Calculated properties

the second intermediate in the aqueous cleavage of the Si-Ge bond of SiH2(OH)-GeH3 (a cluster model of SiGe) by F⁻ with NH4⁺, 3 further explicit waters, etchant at 1 mol/L, its parts already together, associative path; at this point: with the bond broken and a new group on the center by B3LYP-D4/C-PCM → Si–Ge_LG distance (LG: leaving group) 4.250 Å, new-bond length d(Si–F) 1.636 Å, angle between the newly formed bond and the leaving-group bond 95 degrees
2H-AlN, Ca(Al)–S(N) pair, charge +1, spin 1/2, about Cs symmetry, nucleus: Al with 4 N at 1.87 to 1.90 Å, 4.51 Å from the atom with the most spin, mean of 2 alike by DD-PBE0 on HSE06 geometries (remark: the isotropic part lacks core polarization) → isotropic component of the aluminum-27 hyperfine interaction 2.03 MHz, b(²⁷Al) = (A_∥ − A_iso)/2 1.73 MHz